First-principles data

At the DFT-r2SCAN level, the (100) Ga₄NAs₂Sb surface (space group I4̄2m) (film thickness 8.3 Å) shows a calculated band gap of 0.0 eV. At the DFT-PBEsol level, manganese substituting for titanium (MnTi) in Ti₂In (space group I4/mmm) (1 out of 18) shows a substitution energy E_sub of 0.4 eV. At the vdW-DF2 level, the (001) surface of SrV2O6 (space group C2/c) (5.6 Å film) shows an E_vac − E_VBM of 8.4 eV. According to rVV10, a neutral vacancy on the sulfur sublattice (VS) (next to 1 Pb and 2 Sn) in PbSnSSe (space group Pm) (32-atom simulation cell) has a calculated widest DOS gap near the Fermi level EF of 0.309 eV and a calculated HOMO-LUMO gap of 0.309 eV. At the N12 level, Na2CN2 (space group C2/m) shows a calculated direct band gap of 3.283 eV. At the r2SCAN+rVV10 level, a neutral vacancy on the titanium sublattice (VTi) in ScTiN (space group Pnma) (24-atom simulation cell) shows a density of states within about 0.4 eV of the Fermi energy of 0.757 states/eV per atom. According to DFT-HSE06, the (112̄0) Sr₂CuO₂Br surface (space group R3̄m) (film thickness 4.0 Å) has a specific surface energy of 0.6 J/m². According to DFT-r2SCAN, the (010) surface of CoMnS3 (space group P21/m) (11.4 Å film) has a net spin moment of 0.9 μB per atom. At the DFT-HSE06 level, Ni5Al (space group P-62m) (remark: doubtful: it includes the strain energy of another functional's geometry) shows a ΔEf of -0.3 eV/atom. At the DFT-r2SCAN level, a neutral vacancy on the gadolinium sublattice (VGd) in GdBiO₃ (space group Cm) (30-atom simulation cell) shows a total magnetization of the cell of 36 Bohr magnetons and a maximum site-projected spin moment of 6.922 Bohr magnetons. At the DFT-r2SCAN level, the (110) surface of RhPdZnGa (space group F-43m) (4.2 Å film) shows a mean NN distance of 2.567 angstrom, a height difference between the highest and lowest nuclei in the film of 2.434 angstrom and a minimum interatomic distance of 2.537 angstrom. At the rev-vdW-DF2 level, a neutral palladium interstitial (Pdᵢ) in Ba₆Pt₂PdAu (space group R3) (30-atom simulation cell, with respect to the elemental phases) (remark: doubtful: it includes the strain energy of another functional's geometry) shows a ΔEf of -0.5 eV. At the HSE06+D3 level, Pd₂PtNiS₈ (space group C2/m) shows an average volume per atom of 19 Å³/atom. According to DFT-r2SCAN, a neutral gold antisite on the platinum site (AuPt) in Ca₂PtAu (space group Fm3̄m) (32-atom simulation cell) has a density of states within about 0.4 eV of the Fermi energy of 0.462 states/eV per atom. According to DFT-PBEsol, Ta₂Nb₂Mn (space group I4/mmm) has a minimum optical phonon frequency ω_min at the Γ point (imaginary modes negative) of 73.52 cm^-1. According to DFT-HSE06, the (112̄0) Ni₂AuSn₄ surface (space group R3̄m) (film thickness 10.5 Å) has a density of states within about 0.2 eV of the Fermi energy of 0.368 states/eV per atom. At the rev-vdW-DF2 level, Ge₄Bi₃SbS₄Te₆ (space group Cm) (remark: doubtful) shows an average electron effective mass of 0.23 m0. According to DFT-r2SCAN, the (112̄0) HfZrN₂ surface (space group P6₃/mmc) (film thickness 6.3 Å) has a calculated band gap of 0.0 eV. According to HSEsol, NbRhNi (space group Amm2) has a calculated band gap of 0.0 eV. According to DFT-PBEsol, a neutral zirconium antisite on the niobium site (ZrNb) in ZrTi₄NbN₆ (space group P3m1) (48-atom simulation cell, with respect to the elemental phases) (remark: doubtful: the cells may differ in a second way, such as a distortion that only some of them made, so their differences needn't come from the stated change) has a ΔEf of -1.2 eV. According to DFT-r2SCAN, nitrogen substituting for oxygen (NO) (site 3 of 3) in WTi₃O₈ (space group C2) (1 out of 24) has a density of states within about 0.4 eV of the Fermi energy of 0.399 states/eV per atom, a spin polarization near EF of 52.40 %, a total magnetization of the cell of 3.77 Bohr magnetons and a maximum site-projected spin moment of 0.347 Bohr magnetons. According to vdW-DF-cx, manganese substituting for titanium (MnTi) in ilmenite NiTiO₃ (7.14% Mn-doped) (remark: not the ground state) has a calculated widest DOS gap near the Fermi level EF of 0.696 eV and a calculated HOMO-LUMO gap of 0.696 eV. At the SevenNet-l3i5 (machine-learned potential) level, the (010) MoPt2-type WPt₂ surface (film thickness 9.9 Å) shows a specific surface energy of 2.3 J/m². According to DFT-PBEsol, a neutral arsenic antisite on the aluminum site (AsAl) (site 2 of 2) in In₃AlAs₄ (space group Pm) (32-atom simulation cell, with respect to the elemental phases) (remark: doubtful) has a ΔEf of 1.7 eV. According to LDA+SOC, a (101̄0) thin film of Hf₂ZnC (around 8 Å in thickness, indices relative to the ordered structure's axes, outermost Zn exchanged for Pb) (remark: doubtful) has a density of states within about 0.2 eV of the Fermi energy of 0.573 states/eV per atom. According to HSE03, a neutral vacancy on the germanium sublattice (VGe) in Ca₂AlGeP (space group P2₁/m) (30-atom simulation cell) has a calculated widest DOS gap near the Fermi level EF of 0.382 eV and a calculated HOMO-LUMO gap of 0.381 eV. According to DFT-HSE06, the (110) Ir₄Rh₅Ni surface (space group P4/mmm) (film thickness 5.7 Å) has a calculated band gap of 0.0 eV. At the DFT-r2SCAN level, the (101̄0) Na3As-type Na₃P surface (film thickness 12.8 Å) shows a mean NN distance of 2.747 angstrom, a height difference between the highest and lowest nuclei in the film of 11.77 angstrom and a minimum interatomic distance of 2.603 angstrom. At the DFT (LDA) level, a neutral indium antisite on the gallium site (InGa) in In₂Ga₂SnO₈ (space group C2/m) (39-atom simulation cell) shows a calculated widest DOS gap near the Fermi level EF of 1.576 eV and a calculated HOMO-LUMO gap of 1.576 eV. According to r2SCAN+SOC, W substituting for Zr in Zr2Si (space group I4/mcm) (1 in 16) has a density of states within about 0.4 eV of the Fermi energy of 0.470 states/eV per atom. According to DFT-PBEsol, elpasolite Rb₂NaCuF₆ has a calculated widest DOS gap near the Fermi level EF of 4.854 eV and a calculated HOMO-LUMO gap of 0.954 eV. According to DFT-PBEsol, W substituting for Ga in α-Ga2O3 (space group R-3c) (1 in 16) has a substitution energy E_sub of 3.2 eV.